DFT results

r2SCAN+U run on Ba₂MnPoO₆ in Fm-3m, no. 225 finished: magnetic moment per atom = 0.00 μB/atom
DFT-PBE run on Mg₃Ag₄Sn in Im-3m, no. 229 finished: shear modulus G = 21 GPa, E-modulus = 57 GPa
hybrid DFT (HSE06) run on PbYCuS₃ in Cmcm, no. 63 finished: magnetic moment per atom = 0.00 μB/atom
DFT (r2SCAN) run on Li₂CdSiO₄ in I-42m, no. 121 finished: incompressibility = 89 GPa
DFT (r2SCAN) run on RbNaPb₂Se₃ in P-1, no. 2 finished: mass per unit volume = 5.27 g/cm³, signed distance to the hull of all other phases (positive above) = 17 meV per atom, atomisation energy per atom = 3.08 eV per atom
hybrid DFT (HSE06) run on AgIO₃ in P2₁2₁2₁, no. 19 finished: calculated bandgap energy = 4.12 eV; vs observed: AgIO3 (Pca21): band gap = 3.4 eV (approximate value)
r2SCAN+D4 run on LaO(OH) in P21 finished: formation energy from the elements = -2.82 eV per atom
DFT (r2SCAN) run on Fe₂AlSi in Fm-3m, no. 225 (remark: the magnetic order is undecided) finished: magnetic moment per atom = 0.09 μB/atom